1. Ta(CH₃)₂(NH)Cl₂* + H* → Ta(CH₃)(NH)Cl₂* + CH₄* on the N-terminated ε-TaN(101̄1) surface: rev-vdW-DF2 (remark: this method puts whole depositions too far uphill) reaction energy with each species adsorbed separately -0.36 eV
2. hafnium zirconate (#7), Ta atom occupying a Hf lattice site, net spin moment: 0 μB for charge -3, 1 μB for charge -4: HISS generalised configuration coordinate offset ΔQ between the -3 and -4 charge states 7.45 amu^½ Å, maximum ionic displacement between the -3 and -4 charge states 0.42 Å